Calculated properties

Calculations on CaCoRhB<sub>2</sub> (I-4m2) with r2SCAN yield a wavelength (dip in reflectance) of 420 nm and a reflectance (dip in reflectance) of 32 %.
With r²SCAN+rVV10, we obtain for Am4OBr6 (P63mc) a hole mass (in the ab plane) of 26 m_e and a hole mass (along c) of 13 m_e.
Calculations on K<sub>14</sub>Fe<sub>4</sub>O<sub>13</sub> (P2<sub>1</sub>/c) with r²SCAN+U yield an electron density of states mass of 0.59 m_e, an effective density of conduction states at 300 K of 1.1e+19 per cm³, a distance to the next conduction band of its spin of 0.00 eV, a hole mass of 48 m_e, a hole density of states mass of 13 m_e and an effective density of valence states at 300 K of 1.2e+21 per cm³.
Calculations on V<sub>3</sub>ZnC (Cmcm) with r2SCAN yield a bulk modulus of 180 GPa.